First-principles data

Mg2Al2S2Se3 in P-3m1, sheet, 2 layers by r²SCAN+D3(BJ) → EA 2.96 eV